CH adsorbed on Si-terminated tetragonal MoSi2(112) precovered with 7.3 Si per nm², 1.24 nm² cell | rev-vdW-DF2 (remark: this method missed its lab check on clean surfaces; the search may have missed a lower arrangement of the layer) | formation energy referenced to gas-phase CH$_4$ and H$_2$ 1.15 eV
H:Si$_{0.5}$Ge$_{0.5}$(100)-2×1 with both atoms of every dimer singly H-terminated, band of the Si-H stretch of SiH bonded to Ge and two Si (mixed with the Si-H stretch of SiH bonded to two Ge and Si; one mode per cell), lateral cell size 1.2 nm² | rev-vdW-DF2 (remark: one random arrangement of the alloy) | harmonic frequency 2078 cm⁻¹
Ta on Ti's site in amorphous Ti42Si8N50, mean over sites | PBEsol on r²SCAN geometries (remark: not checked against measurements; a learned potential made the glass; sites were chosen for an easy hop of the host's atom) | E$_b$(solute–V_Ti), neighbouring pair, positive for attraction 0.07 eV | energy barrier for hopping into an adjacent Ti vacancy 1.43 eV
amorphous In-Zn oxide (In:Zn = 1:3), O atom (bonded to 3 In; to 4 In without the defect; 2.78 Å from the defect) at an O vacancy holding one H (charge +1; as H on metal; the missing O was bonded to 2 In and 2 Zn; nearest metals Zn at 1.8 Å, Zn at 2.3 Å, In at 2.5 Å, In at 2.6 Å and Zn at 2.8 Å) | LAK on r²SCAN geometries (remark: such values missed their lab check; a learned potential made the glass) | ¹⁷O C_Q 3.85 MHz
amorphous In-Ga-Zn oxide (In:Ga:Zn = 5:1:6), Ga atom (neighbours O at 1.83, 1.84, 1.84 and 1.90 Å; nearest metal In at 3.06 Å), defect-free, quenched sample 3 | HSE06 ΔSCF on r²SCAN geometries (remark: not checked against measurements; a learned potential made the glass) | XPS chemical shift ΔE$_b$ of the Ga 2p level relative to its mean in the defect-free film -0.16 eV
gas-phase silylation Ni(tmeda)Cl2 + Si2H6 → Ni(tmeda)(SiH3)Cl + SiH3Cl, tmeda: tetramethylethylenediamine | PW6B95-D3(BJ)//ωB97X-D3(BJ) (remark: not checked against measurements) | enthalpy of the singlet transition state relative to the separated reactants at 298 K 95.9 kJ mol⁻¹
wurtzite GaN with Mg on 16.7% of the cation sites and Nb on 8.33% of the cation sites, stress-free, one quasi-random Ga36Mg8Nb4N48 cell, single domain | GGA-PBEsol (remark: the same calculation in r2SCAN+rVV10 missed its lab check) | 33 component of the piezoelectric strain tensor d 5.1 pm/V | 31 component of the piezoelectric strain tensor d -2.2 pm/V | 15 component of the piezoelectric strain tensor d -3.4 pm/V | substrate-clamped piezoelectric response d33,f along c 3.64 pm/V
bare Cu(100), N atom (bonded to 2 C, and to Cu of the surface) of intact adsorbed pyridine, coverage 0.99 per nm² | r²SCAN on r²SCAN+rVV10 geometries | ground-state partial charge on N from Bader analysis -1.25 e | Q$_{Bader}$ of N (final state, incl. core-hole charge) -1.23 e | gain in QTAIM electron population of the adsorbate due to the core hole (exaggerates the charge transfer) 0.94
interstitial O in amorphous InGaZnO$_4$ (cooling rate of 270 × 10¹² K/s), at a site where it rests at charge 0 as a peroxide ion, with O bonded to In at 2.17 Å, In at 2.23 Å, In at 2.24 Å, and O bonded to Ga at 1.90 Å, In at 2.25 Å | HISS (remark: a learned potential made the glass; not checked against measurements, and a related check on crystals missed; a single hole may be bound too weakly; one site in one model; a lower form of another sort isn't counted) | effective correlation energy U -0.80 eV
amorphous Ga2O3, Ga atom (bonded to 4 O at 1.83 to 1.91 Å), defect-free, quenched sample 2 | r²SCAN with semicore states (remark: such values missed their lab check; a learned potential made the glass) | ⁷¹Ga C_Q 17.2 MHz
gas-phase dissociative electron attachment e⁻ + MeOH → CH3 + OH⁻, parent molecule: methanol | B2GP-PLYP-D3(BJ)//ωB97X-D3(BJ) (remark: not checked against measurements) | thermochemical onset at 0 K 2.05 eV
methylated a-SiO$_2$ (SiOCH model) with 2.8 Si-CH$_3$ and 1.4 OH per nm², reaction O-H* + RuCpEt(CO)2 → O-Ru(C5H5)(CO)2* + C2H6 (RuCpEt(CO)2 = dicarbonyl(cyclopentadienyl)(ethyl)ruthenium) at a full inhibitor layer of (dimethylamino)trimethylsilane (bound by SiMe3(NMe2) + H* → SiC3H9* + C2H7N; 0.7 per nm²), lateral cell area: 1.45 nm² | rev-vdW-DF2//r²SCAN+rVV10 (remark: not checked against measurements; one patch of a glass that a learned potential made; the slab may have a lower form) | reaction energy from the separated reactants to the adsorbed products 0.17 eV | overall reaction energy, separated reactants to separated products 0.43 eV